* Ni3B2O6 kotoite: DFT (PBE) (remark: of the electrons alone, at long wavelengths) real part of the refractive index 2.53, refractive index anisotropy (Δn) 0.145
* sodium chloride NaCl: B3LYP (remark: of the electrons alone, at long wavelengths) real part of the refractive index 1.53, refractive index anisotropy (Δn) 0.000; vs expt.: refractive index = 1.544 (halite, cubic, at 589 nm)
* La2Ti2O7 (P21): DFT (PBEsol) (remark: of the electrons alone, at long wavelengths) real part of the refractive index 2.39, refractive index anisotropy (Δn) 0.125
* CdI2-type CoBr2, single point on the r2SCAN geometry: HSE06 hybrid DFT (remark: on the structure from r²SCAN, of the electrons alone, at long wavelengths) real part of the refractive index 1.96, refractive index anisotropy (Δn) 0.255